First-principles data

Task: estimate the r2SCAN meta-GGA result for Ni on the Ta site (Ni_Ta) in tantalum(III) nitride (No. 189) (the lowest of the inequivalent sites, rich limits set by the pure elements or spontaneous vacancies, ignoring other compounds) (remark: not checked against measurements; may not be converged with the cell's size).
Answer: solution energy of Ni under Ta-rich conditions, relative to bulk Ni 3.23 eV and solution energy of Ni under N-rich conditions, relative to bulk Ni 0.53 eV